According to GGA-PBEsol, Fe4Co4Pt (Imm2) has a density of electronic states g(E) within roughly 0.4 eV on either side of the Fermi level of 1.165 states/eV per atom, a spin polarisation near the Fermi level of -33.14 % and a max. atomic spin moment ms of 2.671 Bohr magnetons. According to r2SCAN+rVV10, a P substitutional on S (site 2 of 5) in TaW3S5Te3 (Pm) (sublattice concentration 1/10) has a density of electronic states g(E) within roughly 0.4 eV on either side of the Fermi level of 0.355 states/eV per atom. According to rev-vdW-DF2, a neutral Se antisite on the S site in ordered Hf0.5Ti0.5SSe (P2/m) (24-atom host supercell) has a density of electronic states g(E) within roughly 0.4 eV on either side of the Fermi level of 0.247 states/eV per atom. According to r²SCAN, a Pt substitutional on Co (next to 4 Co, 4 Ru and 4 Ta) in Ta2Ru3Co3 (P-4m2) (sublattice concentration 1/12) has a density of electronic states g(E) within roughly 0.4 eV on either side of the Fermi level of 0.975 states/eV per atom. At the r²SCAN level, La8CoPd3 (R-3m) shows a density of electronic states g(E) within roughly 0.4 eV on either side of the Fermi level of 1.025 states/eV per atom. At the HSE12s level, a Mo substitutional on Hf (3-fold site) in Hf5Co2Sb (Fmmm) (sublattice concentration 1/20) shows a density of electronic states g(E) within roughly 0.4 eV on either side of the Fermi level of 0.679 states/eV per atom. At the TM level, Hg substituting for Ag in AgSnBi (F-43m) (1 in 8) shows a density of electronic states g(E) within roughly 0.4 eV on either side of the Fermi level of 0.400 states/eV per atom. According to GGA-PBEsol, a neutral missing Zn atom (6-fold site) in CaZn2 (P63/mmc) (36-atom host supercell) has a density of electronic states g(E) within roughly 0.4 eV on either side of the Fermi level of 0.486 states/eV per atom. According to r²SCAN, a neutral Al antisite on the Nb site (14-fold site) in Nb3Ru4Al (P4/mmm) (32-atom host supercell) has a density of electronic states g(E) within roughly 0.4 eV on either side of the Fermi level of 0.701 states/eV per atom. At the GGA-PBEsol level, a Ge substitutional on Ga (site 1 of 3) in Sr2Pt3AuGa4 (C222) (sublattice concentration 1/12) shows a density of electronic states g(E) within roughly 0.4 eV on either side of the Fermi level of 0.478 states/eV per atom. According to r²SCAN, a neutral In antisite on the Mg site (9-fold site) in SrMg5In2 (Immm) (24-atom host supercell) has a density of electronic states g(E) within roughly 0.4 eV on either side of the Fermi level of 0.341 states/eV per atom. At the r2SCAN+SOC level, a Nb substitutional on Hf (site 1 of 2) in hafnium indium carbide (R3m) (sublattice concentration 1/14) shows a density of electronic states g(E) within roughly 0.4 eV on either side of the Fermi level of 0.296 states/eV per atom. According to r²SCAN, a Cu substitutional on Pd in MgPdNiIn (F-43m) (25% Cu doping) has a density of electronic states g(E) within roughly 0.4 eV on either side of the Fermi level of 0.465 states/eV per atom. At the GGA-PBEsol level, a C substitutional on N in ordered Hf0.5Zr0.5N (P-6m2) (25% C doping) shows a density of electronic states g(E) within roughly 0.4 eV on either side of the Fermi level of 0.259 states/eV per atom. At the r2SCAN+SOC level, ordered LaIn0.5Ga0.5 (P4/mmm) shows a density of electronic states g(E) within roughly 0.4 eV on either side of the Fermi level of 0.589 states/eV per atom. According to r2SCAN+SOC, PtAu4Ag (Cmc21) has a density of electronic states g(E) within roughly 0.4 eV on either side of the Fermi level of 0.357 states/eV per atom. At the r²SCAN level, V9Te2Se6 (P1) shows a density of electronic states g(E) within roughly 0.4 eV on either side of the Fermi level of 0.616 states/eV per atom. At the optB88-vdW level, a neutral In-on-Ga antisite in Hf4InGa (P4/mcc) (24-atom cell) shows a density of electronic states g(E) within roughly 0.4 eV on either side of the Fermi level of 1.026 states/eV per atom. According to r²SCAN, an Ir substitutional on Au in A15 Ta3Au (sublattice concentration 1/8) has a density of electronic states g(E) within roughly 0.4 eV on either side of the Fermi level of 1.001 states/eV per atom. At the rev-vdW-DF2 level, a neutral Ag antisite on the Pd site (site 2 of 4) in NbPd9Ag2 (P4/mmm) (24-atom host supercell) shows a density of electronic states g(E) within roughly 0.4 eV on either side of the Fermi level of 0.774 states/eV per atom. According to HSE12, Sc4Cu2ZnAl (R-3m) has a density of electronic states g(E) within roughly 0.4 eV on either side of the Fermi level of 0.466 states/eV per atom. At the GGA-PBEsol level, a Mn substitutional on Co in Fe9Co2Pt (P4/mmm) (sublattice concentration 1/4) shows a density of electronic states g(E) within roughly 0.4 eV on either side of the Fermi level of 0.897 states/eV per atom, a spin polarisation near the Fermi level of -4.44 %, a total magnetization of the cell of 51.98 Bohr magnetons and a max. atomic spin moment ms of 2.701 Bohr magnetons. At the GGA-PBEsol level, PdPtNi3 (Pm) shows a density of electronic states g(E) within roughly 0.4 eV on either side of the Fermi level of 1.483 states/eV per atom, a spin polarisation near the Fermi level of -55.28 %, a max. atomic spin moment ms of 0.790 Bohr magnetons and an excess enthalpy over a mechanical mixture of Pm Pt2Ni3 and Pm Pd2Ni3 of 3.248 meV/atom. According to HSE, a neutral Al vacancy in Ti2MnFeRh2Al2 (P-4m2) (32-atom cell) has a density of electronic states g(E) within roughly 0.4 eV on either side of the Fermi level of 0.288 states/eV per atom, a spin polarisation near the Fermi level of -19.14 %, a total magnetization of the cell of 6.206 Bohr magnetons and a max. atomic spin moment ms of 3.957 Bohr magnetons.